corundum-type Ga₂O₃, Ga-site Al (AlGa), N_defect = 1E+20 cm-3, zero defect charge | r2SCAN + T-matrix and Boltzmann transport (remark: this method missed its lab check) | average phonon-defect relaxation rate 1/τ at 1.5 THz, force-constant change only 0.022 ns⁻¹ | average phonon-defect relaxation rate 1/τ at 2 THz, force-constant change only 0.10 ns⁻¹ | average phonon-defect relaxation rate 1/τ at 3 THz, force-constant change only 1.1 ns⁻¹ | average phonon-defect relaxation rate 1/τ at 4 THz, force-constant change only 7.2 ns⁻¹ | average phonon-defect relaxation rate 1/τ at 6 THz, force-constant change only 5.3 ns⁻¹ | average phonon-defect relaxation rate 1/τ at 8 THz, force-constant change only 6.2 ns⁻¹
Mg1 O1, O-site As (AsO), charge 0, 1 unpaired e⁻, defect conc. 1E20/cm³ | r2SCAN + T-matrix and Boltzmann transport (remark: this method missed its lab check; leaves out scattering by the defect's spin or reorientation) | average phonon-defect relaxation rate 1/τ at 2 THz, force-constant change only 2.1 ns⁻¹ | average phonon-defect relaxation rate 1/τ at 3 THz, force-constant change only 16 ns⁻¹ | average phonon-defect relaxation rate 1/τ at 4 THz, force-constant change only 82 ns⁻¹ | average phonon-defect relaxation rate 1/τ at 6 THz, force-constant change only 400 ns⁻¹ | average phonon-defect relaxation rate 1/τ at 8 THz, force-constant change only 210 ns⁻¹ | average phonon-defect relaxation rate 1/τ at 12 THz, force-constant change only 280 ns⁻¹
bixbyite In2O3 in Ia-3, As on O's site, charge +1, As relaxed off the site, no free-carrier scattering, 1e20 defects/cm³ | PBEsol (partly with r2SCAN force constants) + T-matrix and Boltzmann transport (remark: the same calculation in r2SCAN missed its lab check on dopants that give free carriers; the defect's scattering is probably a little low) | average phonon-defect relaxation rate 1/τ at 0.5 THz, force-constant change only 0.18 ns⁻¹ | average phonon-defect relaxation rate 1/τ at 1 THz, force-constant change only 3.3 ns⁻¹ | average phonon-defect relaxation rate 1/τ at 1.5 THz, force-constant change only 24 ns⁻¹ | average phonon-defect relaxation rate 1/τ at 2 THz, force-constant change only 97 ns⁻¹ | average phonon-defect relaxation rate 1/τ at 3 THz, force-constant change only 110 ns⁻¹ | average phonon-defect relaxation rate 1/τ at 4 THz, force-constant change only 92 ns⁻¹
Al1 Sb1, Al-site In (InAl), N_defect = 1E+20 cm-3, zero defect charge | r2SCAN + T-matrix and Boltzmann transport (remark: this method missed its lab check) | average phonon-defect relaxation rate 1/τ at 0.5 THz, force-constant change only 0.0030 ns⁻¹ | average phonon-defect relaxation rate 1/τ at 1 THz, force-constant change only 0.077 ns⁻¹ | average phonon-defect relaxation rate 1/τ at 1.5 THz, force-constant change only 2.4 ns⁻¹ | average phonon-defect relaxation rate 1/τ at 2 THz, force-constant change only 19 ns⁻¹ | average phonon-defect relaxation rate 1/τ at 3 THz, force-constant change only 9.5 ns⁻¹
beta-Si3N4 in P63/m, interstitial As, charge +2, 1 unpaired electron, no free-carrier scattering, 1e20 defects/cm³ | r2SCAN + T-matrix and Boltzmann transport (remark: this method missed its lab check on dopants that give free carriers; the defect's scattering is probably a little low; leaves out scattering by the defect's spin or reorientation; this method makes the pure crystal's conductivity far too high; rough, as an atom is too loosely held to be harmonic) | average phonon-defect relaxation rate 1/τ at 2 THz, force-constant change only 0.44 ns⁻¹ | average phonon-defect relaxation rate 1/τ at 3 THz, force-constant change only 4.1 ns⁻¹ | average phonon-defect relaxation rate 1/τ at 4 THz, force-constant change only 5.9 ns⁻¹ | average phonon-defect relaxation rate 1/τ at 6 THz, force-constant change only 49 ns⁻¹ | average phonon-defect relaxation rate 1/τ at 8 THz, force-constant change only 130 ns⁻¹ | average phonon-defect relaxation rate 1/τ at 12 THz, force-constant change only 130 ns⁻¹
O1 Zn1, O-site Se (SeO), N_defect = 1E+20 cm-3, zero defect charge | PBEsol (partly with r2SCAN force constants) + T-matrix and Boltzmann transport (remark: the same calculation in r2SCAN missed its lab check; the longest shear waves are probably too slow) | average phonon-defect relaxation rate 1/τ at 0.5 THz, force-constant change only 0.016 ns⁻¹ | average phonon-defect relaxation rate 1/τ at 1 THz, force-constant change only 0.33 ns⁻¹
3C-SiC in F-43m, H on C's site, neutral, 1 unpaired electron, H relaxed off the site, 1e20 defects/cm³ | PBEsol (partly with r2SCAN force constants) + T-matrix and Boltzmann transport (remark: the same calculation in r2SCAN missed its lab check; leaves out scattering by the defect's spin or reorientation; from a small supercell, whose images affect the defect strongly) | average phonon-defect relaxation rate 1/τ at 2 THz, force-constant change only 1.1 ns⁻¹ | average phonon-defect relaxation rate 1/τ at 3 THz, force-constant change only 9.9 ns⁻¹ | average phonon-defect relaxation rate 1/τ at 4 THz, force-constant change only 150 ns⁻¹ | average phonon-defect relaxation rate 1/τ at 6 THz, force-constant change only 200 ns⁻¹ | average phonon-defect relaxation rate 1/τ at 8 THz, force-constant change only 180 ns⁻¹ | average phonon-defect relaxation rate 1/τ at 12 THz, force-constant change only 130 ns⁻¹
monoclinic HfO₂, Hf-site B (BHf), charge state -1, off-site B (interstitial–vacancy-like), free-carrier scattering neglected, defect concentration 1×10²⁰ cm⁻³ | r2SCAN + T-matrix and Boltzmann transport (remark: this method missed its lab check on dopants that give free carriers; the defect's scattering is probably a little low; the host's anharmonic force constants fit less well than usual) | average phonon-defect relaxation rate 1/τ at 1.5 THz, force-constant change only 14 ns⁻¹ | average phonon-defect relaxation rate 1/τ at 2 THz, force-constant change only 61 ns⁻¹ | average phonon-defect relaxation rate 1/τ at 3 THz, force-constant change only 100 ns⁻¹ | average phonon-defect relaxation rate 1/τ at 4 THz, force-constant change only 94 ns⁻¹ | average phonon-defect relaxation rate 1/τ at 6 THz, force-constant change only 120 ns⁻¹ | average phonon-defect relaxation rate 1/τ at 8 THz, force-constant change only 120 ns⁻¹
corundum (Al₂O₃), Al-site Cr (CrAl), neutral defect with 3 unpaired electrons, concentration 1 × 10²⁰ cm⁻³ | PBEsol (partly with r2SCAN force constants) + T-matrix and Boltzmann transport (remark: the same calculation in r2SCAN missed its lab check; leaves out scattering by the defect's spin or reorientation) | average phonon-defect relaxation rate 1/τ at 2 THz, force-constant change only 0.062 ns⁻¹ | average phonon-defect relaxation rate 1/τ at 3 THz, force-constant change only 0.32 ns⁻¹ | average phonon-defect relaxation rate 1/τ at 4 THz, force-constant change only 1.0 ns⁻¹ | average phonon-defect relaxation rate 1/τ at 6 THz, force-constant change only 5.2 ns⁻¹ | average phonon-defect relaxation rate 1/τ at 8 THz, force-constant change only 10 ns⁻¹ | average phonon-defect relaxation rate 1/τ at 12 THz, force-constant change only 33 ns⁻¹
Al1 N1, Al-site W (WAl), charge +3, defect conc. 1E20 cm-3, w/o free-carrier scattering | HSE06 (partly with r2SCAN force constants) + T-matrix and Boltzmann transport (remark: the same calculation in r2SCAN missed its lab check on dopants that give free carriers; the defect's scattering is probably a little low) | average phonon-defect relaxation rate 1/τ at 2 THz, force-constant change only 0.44 ns⁻¹ | average phonon-defect relaxation rate 1/τ at 3 THz, force-constant change only 2.2 ns⁻¹ | average phonon-defect relaxation rate 1/τ at 4 THz, force-constant change only 6.8 ns⁻¹ | average phonon-defect relaxation rate 1/τ at 6 THz, force-constant change only 35 ns⁻¹ | average phonon-defect relaxation rate 1/τ at 8 THz, force-constant change only 110 ns⁻¹ | average phonon-defect relaxation rate 1/τ at 12 THz, force-constant change only 150 ns⁻¹
ZnInGaO4 in R3m, Cr on Zn's site, ordered model, charge +2, 2 unpaired electrons, no free-carrier scattering, 1e20 defects/cm³ | r2SCAN + T-matrix and Boltzmann transport (remark: this method missed its lab check on dopants that give free carriers; the defect's scattering is probably a little low; leaves out scattering by the defect's spin or reorientation; the real, disordered material conducts heat much less well) | average phonon-defect relaxation rate 1/τ at 0.5 THz, force-constant change only 0.022 ns⁻¹ | average phonon-defect relaxation rate 1/τ at 1 THz, force-constant change only 0.38 ns⁻¹ | average phonon-defect relaxation rate 1/τ at 1.5 THz, force-constant change only 2.6 ns⁻¹ | average phonon-defect relaxation rate 1/τ at 2 THz, force-constant change only 18 ns⁻¹ | average phonon-defect relaxation rate 1/τ at 3 THz, force-constant change only 47 ns⁻¹ | average phonon-defect relaxation rate 1/τ at 4 THz, force-constant change only 58 ns⁻¹
monoclinic ZrO2 in P21/c, Zn on Zr's site, charge -2, no free-carrier scattering, 1e20 defects/cm³ | HSE06 (partly with r2SCAN force constants) + T-matrix and Boltzmann transport (remark: the same calculation in r2SCAN missed its lab check on dopants that give free carriers; the defect's scattering is probably a little low; the host's anharmonic force constants fit less well than usual) | average phonon-defect relaxation rate 1/τ at 1.5 THz, force-constant change only 6.3 ns⁻¹ | average phonon-defect relaxation rate 1/τ at 2 THz, force-constant change only 36 ns⁻¹ | average phonon-defect relaxation rate 1/τ at 3 THz, force-constant change only 160 ns⁻¹ | average phonon-defect relaxation rate 1/τ at 4 THz, force-constant change only 130 ns⁻¹ | average phonon-defect relaxation rate 1/τ at 6 THz, force-constant change only 120 ns⁻¹ | average phonon-defect relaxation rate 1/τ at 8 THz, force-constant change only 140 ns⁻¹
zinc-blende Ge₀.₅Si₀.₅ in F-43m, no. 216, Ge-site Se (SeGe), ordered structure, charge state +1, 1 unpaired electron, free-carrier scattering neglected, defect concentration 1 × 10²⁰ cm⁻³ | HSE06 (partly with r2SCAN force constants) + T-matrix and Boltzmann transport (remark: the same calculation in r2SCAN missed its lab check on dopants that give free carriers; leaves out scattering by the defect's spin or reorientation; from a small supercell, whose images affect the defect strongly; the real, disordered material conducts heat much less well) | average phonon-defect relaxation rate 1/τ at 0.5 THz, force-constant change only 0.089 ns⁻¹ | average phonon-defect relaxation rate 1/τ at 1 THz, force-constant change only 1.7 ns⁻¹ | average phonon-defect relaxation rate 1/τ at 1.5 THz, force-constant change only 13 ns⁻¹ | average phonon-defect relaxation rate 1/τ at 2 THz, force-constant change only 82 ns⁻¹ | average phonon-defect relaxation rate 1/τ at 3 THz, force-constant change only 68 ns⁻¹ | average phonon-defect relaxation rate 1/τ at 4 THz, force-constant change only 39 ns⁻¹
Ga1 P1, Ga-site Mo (MoGa), defect conc. 1E20/cm3, q = +1, 2 unpaired e⁻, excl. free-carrier scattering | PBEsol (partly with r2SCAN force constants) + T-matrix and Boltzmann transport (remark: the same calculation in r2SCAN missed its lab check on dopants that give free carriers; the defect's scattering is probably a little low; leaves out scattering by the defect's spin or reorientation; from a small supercell, whose images affect the defect strongly) | average phonon-defect relaxation rate 1/τ at 0.5 THz, force-constant change only 0.0091 ns⁻¹ | average phonon-defect relaxation rate 1/τ at 1 THz, force-constant change only 0.18 ns⁻¹ | average phonon-defect relaxation rate 1/τ at 1.5 THz, force-constant change only 1.4 ns⁻¹ | average phonon-defect relaxation rate 1/τ at 2 THz, force-constant change only 7.4 ns⁻¹ | average phonon-defect relaxation rate 1/τ at 3 THz, force-constant change only 34 ns⁻¹
cubic BAs in F-43m, no. 216, H in an interstitial position (Hᵢ), charge 0, 1 unpaired e⁻, defect conc. 1E20/cm³ | r2SCAN + T-matrix and Boltzmann transport (remark: this method missed its lab check; leaves out scattering by the defect's spin or reorientation; rough, as an atom is too loosely held to be harmonic) | average phonon-defect relaxation rate 1/τ at 1.5 THz, force-constant change only 0.24 ns⁻¹ | average phonon-defect relaxation rate 1/τ at 2 THz, force-constant change only 0.88 ns⁻¹ | average phonon-defect relaxation rate 1/τ at 3 THz, force-constant change only 8.4 ns⁻¹ | average phonon-defect relaxation rate 1/τ at 4 THz, force-constant change only 83 ns⁻¹ | average phonon-defect relaxation rate 1/τ at 6 THz, force-constant change only 38 ns⁻¹ | average phonon-defect relaxation rate 1/τ at 8 THz, force-constant change only 26 ns⁻¹
Si, Fe in an interstitial position (Feᵢ), defect conc. 1E20/cm3, q = +1, 3 unpaired e⁻, excl. free-carrier scattering | HSE06 (partly with r2SCAN force constants) + T-matrix and Boltzmann transport (remark: the same calculation in r2SCAN missed its lab check on dopants that give free carriers; leaves out scattering by the defect's spin or reorientation; rough, as its electronic state depends on the k-points) | average phonon-defect relaxation rate 1/τ at 1 THz, force-constant change only 0.034 ns⁻¹ | average phonon-defect relaxation rate 1/τ at 1.5 THz, force-constant change only 0.20 ns⁻¹ | average phonon-defect relaxation rate 1/τ at 2 THz, force-constant change only 0.79 ns⁻¹ | average phonon-defect relaxation rate 1/τ at 3 THz, force-constant change only 24 ns⁻¹ | average phonon-defect relaxation rate 1/τ at 4 THz, force-constant change only 68 ns⁻¹ | average phonon-defect relaxation rate 1/τ at 6 THz, force-constant change only 50 ns⁻¹
B1 N1 in F-43m, no. 216, B-site Ta (TaB), charge +2, defect conc. 1E20 cm-3, w/o free-carrier scattering | HSE06 (partly with r2SCAN force constants) + T-matrix and Boltzmann transport (remark: the same calculation in r2SCAN missed its lab check on dopants that give free carriers; the defect's scattering is probably a little low; from a small supercell, whose images affect the defect strongly) | average phonon-defect relaxation rate 1/τ at 3 THz, force-constant change only 1.2 ns⁻¹ | average phonon-defect relaxation rate 1/τ at 4 THz, force-constant change only 4.4 ns⁻¹ | average phonon-defect relaxation rate 1/τ at 6 THz, force-constant change only 37 ns⁻¹ | average phonon-defect relaxation rate 1/τ at 8 THz, force-constant change only 260 ns⁻¹ | average phonon-defect relaxation rate 1/τ at 12 THz, force-constant change only 230 ns⁻¹ | average phonon-defect relaxation rate 1/τ at 16 THz, force-constant change only 150 ns⁻¹
diamond-cubic Ge in Fd-3m, In on Ge's site, charge -1, no free-carrier scattering, 1e20 defects/cm³ | HSE06 (partly with r2SCAN force constants) + T-matrix and Boltzmann transport (remark: the same calculation in r2SCAN missed its lab check on dopants that give free carriers) | average phonon-defect relaxation rate 1/τ at 0.5 THz, force-constant change only 0.011 ns⁻¹ | average phonon-defect relaxation rate 1/τ at 1 THz, force-constant change only 0.20 ns⁻¹ | average phonon-defect relaxation rate 1/τ at 1.5 THz, force-constant change only 1.7 ns⁻¹ | average phonon-defect relaxation rate 1/τ at 2 THz, force-constant change only 40 ns⁻¹ | average phonon-defect relaxation rate 1/τ at 3 THz, force-constant change only 30 ns⁻¹ | average phonon-defect relaxation rate 1/τ at 4 THz, force-constant change only 7.6 ns⁻¹
C in Fd-3m, Sb on C's site, neutral, 1 unpaired electron, 1e20 defects/cm³ | PBEsol (partly with r2SCAN force constants) + T-matrix and Boltzmann transport (remark: the same calculation in r2SCAN missed its lab check; leaves out scattering by the defect's spin or reorientation; rough, as its electronic state depends on the k-points; the force constants are rough; sensitive to a small gap between the defect's levels) | average phonon-defect relaxation rate 1/τ at 4 THz, force-constant change only 0.32 ns⁻¹ | average phonon-defect relaxation rate 1/τ at 6 THz, force-constant change only 1.9 ns⁻¹ | average phonon-defect relaxation rate 1/τ at 8 THz, force-constant change only 7.9 ns⁻¹ | average phonon-defect relaxation rate 1/τ at 12 THz, force-constant change only 88 ns⁻¹ | average phonon-defect relaxation rate 1/τ at 16 THz, force-constant change only 150 ns⁻¹ | average phonon-defect relaxation rate 1/τ at 24 THz, force-constant change only 100 ns⁻¹
As1 Ga1, As-site O (OAs), neutral charge state, spin S = 1/2, off-site relaxation of oxygen, concentration 1x10^20 cm^-3 | r2SCAN + T-matrix and Boltzmann transport (remark: this method missed its lab check; leaves out scattering by the defect's spin or reorientation) | average phonon-defect relaxation rate 1/τ at 0.5 THz, force-constant change only 0.10 ns⁻¹ | average phonon-defect relaxation rate 1/τ at 1 THz, force-constant change only 2.9 ns⁻¹ | average phonon-defect relaxation rate 1/τ at 1.5 THz, force-constant change only 55 ns⁻¹ | average phonon-defect relaxation rate 1/τ at 2 THz, force-constant change only 71 ns⁻¹ | average phonon-defect relaxation rate 1/τ at 3 THz, force-constant change only 69 ns⁻¹ | average phonon-defect relaxation rate 1/τ at 4 THz, force-constant change only 19 ns⁻¹
Ga1 Sb1, Ga-site C (CGa), charge +1, defect conc. 1E20 cm-3, w/o free-carrier scattering | PBEsol (partly with r2SCAN force constants) + T-matrix and Boltzmann transport (remark: the same calculation in r2SCAN missed its lab check on dopants that give free carriers; the defect's scattering is probably a little low; the host's gap nearly or wholly closes in this functional; sensitive to a small gap between the defect's levels) | average phonon-defect relaxation rate 1/τ at 0.5 THz, force-constant change only 0.016 ns⁻¹ | average phonon-defect relaxation rate 1/τ at 1 THz, force-constant change only 0.93 ns⁻¹ | average phonon-defect relaxation rate 1/τ at 1.5 THz, force-constant change only 32 ns⁻¹ | average phonon-defect relaxation rate 1/τ at 2 THz, force-constant change only 61 ns⁻¹ | average phonon-defect relaxation rate 1/τ at 3 THz, force-constant change only 11 ns⁻¹
bromellite (BeO), Be-site Li (LiBe), charge -1, defect conc. 1E20 cm-3, w/o free-carrier scattering | r2SCAN + T-matrix and Boltzmann transport (remark: this method missed its lab check on dopants that give free carriers; the defect's scattering is probably a little low) | average phonon-defect relaxation rate 1/τ at 3 THz, force-constant change only 0.28 ns⁻¹ | average phonon-defect relaxation rate 1/τ at 4 THz, force-constant change only 0.98 ns⁻¹ | average phonon-defect relaxation rate 1/τ at 6 THz, force-constant change only 7.0 ns⁻¹ | average phonon-defect relaxation rate 1/τ at 8 THz, force-constant change only 44 ns⁻¹ | average phonon-defect relaxation rate 1/τ at 12 THz, force-constant change only 70 ns⁻¹ | average phonon-defect relaxation rate 1/τ at 16 THz, force-constant change only 66 ns⁻¹
rutile SnO₂ in P4₂/mnm, no. 136, Sn-site Sb (SbSn), charge +1, defect conc. 1E20 cm-3, w/o free-carrier scattering | r2SCAN + T-matrix and Boltzmann transport (remark: this method missed its lab check on dopants that give free carriers; the defect's scattering is probably a little low) | average phonon-defect relaxation rate 1/τ at 1.5 THz, force-constant change only 0.055 ns⁻¹ | average phonon-defect relaxation rate 1/τ at 2 THz, force-constant change only 0.21 ns⁻¹ | average phonon-defect relaxation rate 1/τ at 3 THz, force-constant change only 2.7 ns⁻¹ | average phonon-defect relaxation rate 1/τ at 4 THz, force-constant change only 7.7 ns⁻¹ | average phonon-defect relaxation rate 1/τ at 6 THz, force-constant change only 19 ns⁻¹ | average phonon-defect relaxation rate 1/τ at 8 THz, force-constant change only 48 ns⁻¹
Ga1 N1, Ga-site Ca (CaGa), charge -1, defect conc. 1E20 cm-3, w/o free-carrier scattering | HSE06 (partly with r2SCAN force constants) + T-matrix and Boltzmann transport (remark: the same calculation in r2SCAN missed its lab check on dopants that give free carriers; the defect's scattering is probably a little low) | average phonon-defect relaxation rate 1/τ at 1 THz, force-constant change only 0.15 ns⁻¹ | average phonon-defect relaxation rate 1/τ at 1.5 THz, force-constant change only 0.85 ns⁻¹ | average phonon-defect relaxation rate 1/τ at 2 THz, force-constant change only 3.3 ns⁻¹ | average phonon-defect relaxation rate 1/τ at 3 THz, force-constant change only 53 ns⁻¹ | average phonon-defect relaxation rate 1/τ at 4 THz, force-constant change only 97 ns⁻¹ | average phonon-defect relaxation rate 1/τ at 6 THz, force-constant change only 31 ns⁻¹